Simulation summary

According to rev-vdW-DF2 on r²SCAN+rVV10 geometries, the reaction Si-C + H2S → Si-SH + H-C of one molecule with one Si-C bond in hydrogenated a-SiCN containing 39 atom % H (Si$_{36}$N$_{22}$C$_{28}$H$_{54}$ supercell) (at a typical Si–C linkage of 1.84 Å, target Si bonded to 2 N and 2 C, leaving C to 2 H and 2 Si, with Si–C–X angles of 106°, 113° and 114°) (remark: the same calculation in r2SCAN+rVV10 missed its lab check on reaction energies; the glass is a bond-switching model) has a net reaction energy E$_{rxn}$ (reference: molecule in vacuum and empty glass matrix, negative values favorable) of 0.78 eV.